First-principles data

Within PBE+U, cubic CdCoMn4O8 (space group F-43m) is found to have a lattice constant a of 8.729 Å.

Within PET-OMat-S (machine-learned potential), Sn2PbSeTe2 (space group P3m1) (remark: without LO-TO splitting) is found to have a highest Γ-point phonon frequency of 137 cm^-1.